{"compound": "HfZrAl", "space_group": "P6_3/mmc", "method": "DFT-PBEsol", "stiffness matrix element C33 [GPa]": 200.7, "stiffness matrix element C44 [GPa]": 63.33, "ν_VRH": 0.277, "aggregate compressional wave velocity V_P [km s⁻¹]": 4.822, "isotropic aggregate V_S [km s⁻¹]": 2.679, "elastic Debye temperature θ_D [K]": 329.3}
{"compound": "CsZn4P2As", "space_group": "P4/mmm", "method": "DFT (LDA)", "stiffness matrix element C33 [GPa]": 69.02, "stiffness matrix element C44 [GPa]": 31.34, "ν_VRH": 0.236, "aggregate compressional wave velocity V_P [km s⁻¹]": 4.148, "isotropic aggregate V_S [km s⁻¹]": 2.438, "elastic Debye temperature θ_D [K]": 294.4}
{"compound": "Nb2Rh2AlSb", "space_group": "I-42d", "system": "on the lattice of Nb2Rh2InSb", "method": "DFT-PBEsol", "stiffness matrix element C33 [GPa]": 217.4, "stiffness matrix element C44 [GPa]": 71.97, "ν_VRH": 0.300, "aggregate compressional wave velocity V_P [km s⁻¹]": 5.444, "isotropic aggregate V_S [km s⁻¹]": 2.912, "elastic Debye temperature θ_D [K]": 361.9}
{"compound": "Cd4SSe2Te", "space_group": "I-42m", "method": "DFT-PBEsol", "stiffness matrix element C33 [GPa]": 63.88, "stiffness matrix element C44 [GPa]": 23.14, "ν_VRH": 0.362, "aggregate compressional wave velocity V_P [km s⁻¹]": 3.613, "isotropic aggregate V_S [km s⁻¹]": 1.679, "elastic Debye temperature θ_D [K]": 184.4}